{"compound": "near-interfacial interstitial C in a stack of nitrided SiO₂ on the polar faces of 4H-SiC", "system": "0.4 Å into the 4H-SiC from interface 1, the Si face, (0001), of 4H-SiC against nitrided SiO2, bonded to 4 Si at charge +2, bonded to 4 Si at charge -2", "method": "DFT-HSE06", "remark": "one site in one model; the defect moves or rebonds away from this site; this method missed its lab check", "E_vert(+1 → 0) − EV in 4H-SiC [eV]": 1.93, "E_relax after vertical transition (+1 → 0) [eV]": 0.59, "E_vert(0 → +1) − EV in 4H-SiC [eV]": 0.67, "E_relax after vertical transition (0 → +1) [eV]": 0.66, "mass-weighted structural difference between the equilibrium geometries in charge states +1 and 0 [amu^½ Å]": 1.8}